Computed values

Within HISS, the (100) surface of FePd2Cu [I4/mmm] (5.8 Å film) (remark: doubtful: the cells may be in different spin or electronic states, so their differences needn't come from the stated change) is found to have a N(E) within ~0.2 eV of E_F of 0.236 states/eV per atom, a spin polarisation of the electronic states near the Fermi level of -1.35 % and a highest spin magnetic moment among all atomic sites of 3.695 μ_B.

Within rev-vdW-DF2, Ba2In4IrPd [Amm2] is found to have a N(E) within ~0.2 eV of E_F of 0.474 states/eV per atom.

Within optPBE-vdW, the (101) facet of AgCu5Pt4 [P4/mmm] (thickness t = 8.1 Å) is found to have a N(E) within ~0.2 eV of E_F of 0.788 states/eV per atom.

Within HSE12s, Ge2Ni2Zr [I4/mmm] is found to have a N(E) within ~0.2 eV of E_F of 0.356 states/eV per atom.

Within GGA-PBEsol, the (0001) surface of Ca2Y2Au3 [R-3m] (16.3 Å film) is found to have a N(E) within ~0.2 eV of E_F of 0.798 states/eV per atom.

The (10-10) facet of Cu5Si [P-62m] (thickness t = 15.2 Å) was studied in GGA-PBEsol, where its N(E) within ~0.2 eV of E_F equals 0.360 states/eV per atom.

The (010) surface of Pt4Pd3 [Immm] (9.8 Å film) was studied in v2-sregTM, where its N(E) within ~0.2 eV of E_F equals 1.807 states/eV per atom.

The (100) surface of CaRuGa2 [Pnma] (3.7 Å film) was studied in HSE, where its N(E) within ~0.2 eV of E_F equals 0.598 states/eV per atom.

Within r²SCAN, a (10-10) surface slab of Ag6SnSr2 (thickness t ≈ 10 Å (ordered-cell indices)) is found to have a N(E) within ~0.2 eV of E_F of 0.415 states/eV per atom.

Within HISS, the (001) facet of FeNi2 [Cmcm] (thickness t = 3.5 Å) (remark: doubtful: the cells may be in different spin or electronic states, so their differences needn't come from the stated change) is found to have a N(E) within ~0.2 eV of E_F of 0.177 states/eV per atom, a spin polarisation of the electronic states near the Fermi level of 18.32 % and a highest spin magnetic moment among all atomic sites of 3.446 μ_B.

Within GGA-PBEsol, a (110) surface slab of CoGaMnPt (~8 Å thick, outermost Co replaced by Fe) is found to have a N(E) within ~0.2 eV of E_F of 0.834 states/eV per atom, a spin polarisation of the electronic states near the Fermi level of -36.28 % and a highest spin magnetic moment among all atomic sites of 3.658 μ_B.

The (110) facet of Hf2RuZn [P4/mmm] (thickness t = 11.4 Å) was studied in r²SCAN+SOC, where its N(E) within ~0.2 eV of E_F equals 0.477 states/eV per atom.

Within GGA-PBEsol, the (010) surface of BaPd2SnSb [P21/m] (4.7 Å film) is found to have a N(E) within ~0.2 eV of E_F of 0.762 states/eV per atom.

The (100) facet of Au2GaLa2 [P4/mbm] (thickness t = 11.8 Å) was studied in TASK, where its N(E) within ~0.2 eV of E_F equals 0.683 states/eV per atom.

Within r²SCAN, the (11-20) facet of Al2BaZn [R-3m] (thickness t = 8.6 Å) is found to have a N(E) within ~0.2 eV of E_F of 0.568 states/eV per atom.

The (001) facet of BaPdZn2 [Cmcm] (thickness t = 3.8 Å) was studied in GGA-PBEsol, where its N(E) within ~0.2 eV of E_F equals 0.228 states/eV per atom.